Formula, Space group, Functional, Calculated band gap [eV]
LaTi2CoPd, I4mm, hybrid DFT (HSE06), 0.0